Computed values

Compound; Symmetry; System; Method; Remark; Formation energy [eV per atom]
Li3AlGa2O6; C2/m, #12; -; revPBE; -; -2.05
gamma-yttrium disilicate; P21/c, #14; -; revTPSS; doubtful: it includes the strain energy of another functional's geometry; -3.28
InGaSSe; P3m1, #156; 2D sheet, 1-layer; PET-OMAD-S+D3(BJ) (machine-learned potential); -; -0.43
La2Cl3Br3; Pm; -; PET-OMat-S+D3(BJ) (machine-learned potential); -; -2.55
NbW3Se2S2Te4; Pm, #6; -; DFT (LDA); doubtful: it includes the strain energy of another functional's geometry; -0.47
Cs2LiInCl6; Fm-3m, #225; -; DFT (LDA); doubtful: it includes the strain energy of another functional's geometry; -1.88
TiAu4; I4/m, #87; -; DFT (r2SCAN); -; -0.31
Gd8O8Se3S; P-3m1, #164; -; DFT-PBE; -; -3.09